DFT (PBEsol) run on In3GaAl3As7 (Imm2), neutral Al vacancy (site 3 of 3), 28-atom cell finished: average outward movement of the atoms coordinating the defect site = -0.355 angstrom, largest atomic shift in the host crystal = 0.402 angstrom
rVV10 run on NbCl₃Br (C2/m), neutral Cuᵢ, 30-atom cell finished: calculated widest band gap in the vicinity of the Fermi level = 0.220 eV, calculated energy separation between the highest filled and lowest empty states = 0.220 eV
DFT (PBEsol) run on Bi₃Ca₅O (Fmmm), W_Bi (9-fold site), 1 in 12 finished: near-Fermi-level density of states (DOS, window half-width ≈ 0.4 eV) = 0.418 states/eV per atom
r²SCAN+SOC run on Ag5ZnP (P4/mmm) finished: near-Fermi-level density of states (DOS, window half-width ≈ 0.4 eV) = 0.307 states/eV per atom
r2SCAN meta-GGA run on ZnCr₂C (P6₃/mmc), neutral V_Zn, 32-atom cell finished: average outward movement of the atoms coordinating the defect site = -0.006 angstrom, largest atomic shift in the host crystal = 0.056 angstrom
SevenNet-l3i5 (machine-learned potential) run on Y2C3N6 (C2/m), Al substituting for C (site 1 of 2), 1 in 9 finished: substitution energy = 1.5 eV
r²SCAN+rVV10+SOC run on Au₂BaSiSe₄ (I222), Sn_Si, 1 in 4 (remark: doubtful: it includes the strain energy of another functional's geometry) finished: substitution energy = 0.4 eV
HSE06 hybrid DFT run on Ge₂Bi₂Te₅ (P1), neutral V_Bi (site 3 of 4), 36-atom cell, from the pure elements (remark: doubtful: it includes the strain energy of another functional's geometry) finished: formation energy = 1.4 eV
HSE06 hybrid DFT run on Ca₆Eu (R3̄) finished: net magnetization = 1.2 Bohr magnetons per atom
r2SCAN meta-GGA run on Ga₅N₂PAs₂ (Cm), neutral V_Ga (next to 1 N), 30-atom cell finished: calculated energy separation between the highest filled and lowest empty states = 0.000 eV
EAM (force field) run on Pt₂Ta₅Ti (P4̄m2) finished: compression modulus = 167 GPa
rVV10 run on Ta₂NiSe₆ (C2/m), 2D form, 1 layer finished: cleavage energy = 0.4 J/m^2